{"compound": "sixth transition state in the aqueous cleavage of the Si-N bond of Si(NH2)2F-NHSiH3 (a cluster model of silicon nitride) by H2O2 (keeping its O-O bond)", "system": "3 further explicit waters, etchant at 1 mol/L, associative path; at this point: H transfer", "method": "ωB97M-V/SMD//B3LYP-D4", "Si-N Wiberg bond order (bond to the leaving group)": 0.52, "partial charge on the central Si from IAO population analysis [e]": 1.78, "IAO-derived partial atomic charge on the N being displaced [e]": -1.03}
{"compound": "an O vacancy with added N near the interface of amorphous HfO2 on amorphous InGa3Zn2O8", "system": "0.2 Å into the amorphous HfO2 from interface 1", "method": "HSE06", "remark": "one site in one model; this method missed its lab check", "a_iso (14N, atom with the most spin, q = +3) [MHz]": 20.2}
{"compound": "rutile-type TiO2 with 2 substitutional Al on the Ti sublattice and 1 vacancy on the O sublattice per 12-formula-unit cell", "system": "lowest arrangement found, stress-free, space group Pm, the ideal rutile cell's axes a ≤ b, single domain at 0 K and fixed strain", "method": "PBEsol", "remark": "the same calculation in r2SCAN+rVV10 missed its lab check; a very soft mode makes the permittivity uncertain along one axis; the cell is polar, so this may be a frozen ferroelectric's response; undoped rutile TiO2 comes out much too soft", "lowest eigenvalue of ε(0)": 67.2, "second-largest principal static dielectric constant": 99.1, "maximum static dielectric eigenvalue ε_max": 389}
{"compound": "F on O's site in amorphous InGaZnO4", "system": "at an O site originally bonded to Zn at 1.97 Å, Ga at 2.01 Å, In at 2.11 Å, In at 2.54 Å, Fermi level at the conduction band minimum, against ½F2 and ½O2", "method": "DD-PBE0", "remark": "a learned potential made the glass; not checked against measurements; one site in one model; includes a lasting rearrangement of the glass; a lower form of another sort isn't counted", "formation energy in charge state -1 [eV]": 0.12}
{"compound": "amorphous SiO2 with 4.1 OH per nm²", "system": "imidazole adsorbed, 1.45 nm² cell", "method": "r2SCAN+rVV10", "remark": "not checked against measurements; one patch of a glass that a learned potential made; the slab has a lower form", "ΔE_ads for the molecularly adsorbed state (negative = stable) [eV]": -1.29}
{"compound": "H/Si(100)-(2×1) at one H per dimer atom", "system": "reaction Si-H* + Si2Cl6 → Si-Si(SiCl3)Cl2* + HCl, 1.18 nm² periodic slab model", "method": "rev-vdW-DF2//r2SCAN+rVV10", "remark": "not checked against measurements", "reaction energy to the adsorbed products, relative to the separated reactants [eV]": 0.30, "ΔE_rxn (separated reactants → separated products) [eV]": 0.29, "E_des of the gaseous product [eV]": -0.02}
{"compound": "TiO2 in its rutile form", "system": "(111) thin film, 25% of the lattice misfit with SnO2 taken up elastically, C2 symmetry", "method": "HSE06 on r2SCAN+rVV10 geometries", "remark": "not checked against measurements; its symmetry isn't settled", "calculated band-gap energy [eV]": 3.41}
{"compound": "an adlayer of NO on Al/Sc-terminated Al3Sc(111)", "system": "1.16 nm² cell", "method": "r2SCAN+rVV10//rev-vdW-DF2", "remark": "not checked against measurements", "ΔE_ads per adsorbate (mean, 0.9 nm^-2, negative = exothermic) [eV]": -3.21, "ΔE_ads per adsorbate (mean, 3.4 nm^-2, negative = exothermic) [eV]": -3.27}
{"compound": "(110) face of rutile TiO2 without adsorbates", "system": "etch step CCl4(g) → CCl2 (on 1 O) + 2 Cl (each on 1 Ti) (CCl4 breaking its C-Cl bond), in-plane supercell area: 1.15 nm2", "method": "transition-state theory on r2SCAN+rVV10", "remark": "not checked against measurements; sensitive to the slab's thickness; the saddle may be that of another motion", "log10 of the rate of passing over the activation barrier in s⁻¹ per available site, gas reactant at 1 Torr, 250 °C": -2.6, "log10 of the rate of passing over the activation barrier in s⁻¹ per available site, gas reactant at 1 Torr, 600 °C": -0.6, "log10 of the rate constant (s⁻¹) from the adsorbed state at 25 °C": -6.3, "log10 of the rate constant (s⁻¹) from the adsorbed state at 250 °C": 2.0, "log10 of the rate constant (s⁻¹) from the adsorbed state at 600 °C": 6.4}
{"compound": "substrate-free HfO2 film with a thickness of 4 cation layers, cut parallel to the (001) plane of the polar Pca21 crystal", "system": "uncapped film with its in-plane lattice relaxed, polar direction c, areas of the unrelaxed cut, sides named by that cut's polarization", "method": "r2SCAN+rVV10", "remark": "not checked against measurements; the film left that phase as it relaxed, and what it became depends on the search", "effective coordination number in cation layer 1, counted from the positively polarized surface": 5.0, "effective coordination number in cation layer 2, counted from the positively polarized surface": 5.8, "effective coordination number in cation layer 3, counted from the positively polarized surface": 5.8, "effective coordination number in cation layer 4, counted from the positively polarized surface": 5.0}
{"compound": "gas-phase dissociation HfBr(NMe2) → Hf(NMe2) + Br", "method": "PBE0-D3(BJ)//ωB97X-D3(BJ)", "remark": "not checked against measurements; the spin-orbit correction may lower a closed shell slightly too much", "dissociation energy at 0 K [eV]": 4.55}
{"compound": "trigonal Ni2Al3", "space_group": "P-3m1, no. 164", "system": "Ni-on-Al antisite defect (Ni(Al)), Al sublattice, 2d sites", "method": "LAK + defect scattering theory", "remark": "not checked against measurements", "orientationally averaged specific residual resistivity (dilute limit) [μΩ cm per at.%]": 25.3}
{"compound": "Si(001)/Si4O5N2 interface", "system": "Si dangling bond (backed by three Si, a model of the Pb1 centre) near the interface, 1.0 Å into the Si from interface 2, total charge +1, reaction: Si-H + H on an anion → bare Si + H2", "method": "r2SCAN + harmonic transition-state theory", "remark": "one path at one site in one model; the H2 is bound to the site; only H's modes are counted; no tunnelling; the same calculation in HSE06 missed its lab check", "KIE (kH/kD) of the forward reaction at 125 °C": 3.0, "KIE (kH/kD) of the forward reaction at 400 °C": 2.1}
{"compound": "amorphous Ga-Zn oxide (Ga:Zn = 5:1)", "system": "O atom (of a hydroxyl; neighbours Zn at 1.98 Å (which has 5 O), Ga at 2.11 Å (5 O), Ga at 2.18 Å (5 O); H at 0.969 Å; 0.97 Å from the defect) at interstitial H (charge +1; as a hydroxyl; nearest metals Ga at 2.4 Å, Zn at 2.4 Å, Ga at 2.6 Å, Ga at 3.1 Å and Ga at 3.2 Å)", "method": "HSE06 ΔSCF on r2SCAN geometries", "remark": "a learned potential made the glass; without the cell's charged background, about 0.2 eV higher per unit of positive charge", "core-electron binding energy shift ΔCEBE of O 1s from the O mean in the defect-free film [eV]": 1.43}
{"compound": "O2 on bare C-type (bixbyite) In2O3(111)", "system": "adsorbed as the whole molecule, 0.56 per square nanometre", "method": "rev-vdW-DF2//r2SCAN+rVV10", "remark": "not checked against measurements", "ΔE_ads (negative means binding) [eV]": -0.17}
{"compound": "a-Si2N2O (NH2: 1.7 nm⁻², OH: 3.4 nm⁻², NH: 3.4 nm⁻²)", "system": "reaction N-H* + PCl3 → N-PCl2* + HCl, A = 1.18 nm², P = 10 Pa", "method": "transition-state theory on rev-vdW-DF2//r2SCAN+rVV10", "remark": "this method missed its lab check on sticking probabilities; its edge-sharing tetrahedra may be unusually reactive; one patch of a glass that a learned potential made; the adsorbed by-product has given its proton to another atom; the saddle covers only part of the step; the slab has a lower form", "log10 of the net rate per site in s⁻¹ at 150 °C, for this reaction in the absence of competing ones": -6.6, "log10 of the net rate per site in s⁻¹ at 250 °C, for this reaction in the absence of competing ones": -5.5, "log10 of the net rate per site in s⁻¹ at 350 °C, for this reaction in the absence of competing ones": -4.8, "log10 of the net rate per site in s⁻¹ at 450 °C, for this reaction in the absence of competing ones": -4.2}